formula  case  method  remark  result
gaseous IrF(CO)2⁻  doublet, anion of: dicarbonylfluoroiridium  ωB97X-D3(BJ)  -  vibrational zero-point energy 0.477 eV; lowest harmonic vibrational wavenumber 76 1/cm; max. harmonic vib. freq. 2004 1/cm
gaseous La(NH2)3  name: triamidolanthanum  ωB97X-D3(BJ)  -  vibrational zero-point energy 1.943 eV
gaseous BaI  name: barium monoiodide  ωB97X-D3(BJ)  the neutral has a lower form  vibrational zero-point energy 0.012 eV; harmonic wave number ν̃_harm 194 1/cm
gaseous MoCl2Br3⁻  triplet, anion of: tribromodichloromolybdenum  ωB97X-D3(BJ)  -  vibrational zero-point energy 0.142 eV; lowest harmonic vibrational wavenumber 54 1/cm; max. harmonic vib. freq. 424 1/cm
gaseous BiI2⁺  singlet, cation of: bismuth diiodide  ωB97X-D3(BJ)  -  vibrational zero-point energy 0.032 eV
gaseous IrHF3  name: trifluorohydridoiridium  ωB97X-D3(BJ)  -  vibrational zero-point energy 0.384 eV; lowest harmonic vibrational wavenumber 59 1/cm; max. harmonic vib. freq. 2527 1/cm
gaseous TaFCl2  name: dichlorofluorotantalum  ωB97X-D3(BJ)  a ground state's spin is unsure  vibrational zero-point energy 0.114 eV
gaseous Mo(OAc)3  name: tris(acetato)molybdenum  ωB97X-D3(BJ)  -  vibrational zero-point energy 4.247 eV